DFT results

[r²SCAN] trigonal HgPd2S3 [No. 164]: net magnetic moment μ = 0.00 μ_B/atom
[r²SCAN+rVV10] rhombohedral SrHgTe2 [No. 160]: net magnetic moment μ = 0.00 μ_B/atom